Computed values

H-covered Si(110) with one adatom bound to each topmost Si, etch step (*Si)(*SiH)2SiH + HF(g) + H2O(g) → (*Si)(*SiH)2SiF + H2(g) + H2O(g) (HF replacing H, with H2O as the proton's relay), supercell cross-section 1.25 nm² by transition-state theory on RPBE//r2SCAN+rVV10 (remark: r2SCAN+rVV10 missed its lab check on barriers) → log10 of the rate constant of crossing the barrier in s⁻¹ (from the adsorbed state, 25 °C) -13.7
bare (2×1) surface of three epitaxial Ge layers on Si(001), reaction Si2H6(g) → SiH3* + SiH3* (dissociative adsorption; the two halves go to the two atoms of one dimer) at whichever two nearby dimer atoms give the lowest path (bare Ge and bare Ge), periodic surface cell, 2.36 nm² by transition-state theory on HSE06-D3(BJ)//r2SCAN+rVV10 (remark: r2SCAN+rVV10 missed its lab check on barriers) → log10 of the rate constant of crossing the barrier in s⁻¹ (from the adsorbed state, 800 °C) 7.3, log10 of the rate constant of crossing the barrier in s⁻¹ (from the adsorbed state, 1000 °C) 8.1
α-cristobalite SiO2(101) with 4.9 Si-H per nm², etch step (*O)3SiH + HF(g) + HF(g) → (*O)2SiHF + *OH + HF(g) (HF breaking the Si-O back bond, with a second HF as the proton's relay), 1.63 nm² cell by transition-state theory on HSE06-D3(BJ)//r2SCAN+rVV10 with a ωB97M-V cluster correction (remark: r2SCAN+rVV10 missed its lab check on barriers) → log10 of the rate constant of crossing the barrier in s⁻¹ (from the adsorbed state, 25 °C) -3.4, log10 of the rate constant of crossing the barrier in s⁻¹ (from the adsorbed state, 250 °C) 2.8, log10 of the rate constant of crossing the barrier in s⁻¹ (from the adsorbed state, 600 °C) 6.0